Computed values

VNO<sub>2</sub>F<sub>6</sub> [#65]
functional: DFT (LDA)
remark: doubtful: it includes the strain energy of another functional's geometry
enthalpy of formation: -2.13 eV per atom

Zr2NbRh2 [Immm]
functional: DFT (PBEsol)
enthalpy of formation: -0.47 eV per atom